Computed values

A C atom (in C4H13N2OZr; bonded to 3 H and N; one of 4 alike) of the adsorbed product of the step O-Zr(NMe2)3* + H2O → O-Zr(NMe2)2(OH)* + HNMe2 (earlier: Zr(NMe2)4 binds at O-H and loses NMe2 as HNMe2) on hydroxylated monoclinic HfO2 (-111) facet with 2.3 terminal OH and 2.3 μ-OH groups per nm² (adsorbed at a surface density of 0.76 × 10¹⁴ per cm²) was studied in r2SCAN+rVV10 (remark: the product may have lower forms), where its shortest bond length C-H equals 1.09 Å, its longest bond length C-H equals 1.10 Å, its bond length C-N equals 1.48 Å and its height above the adsorbate-free surface's top heavy atom equals 1.1 Å.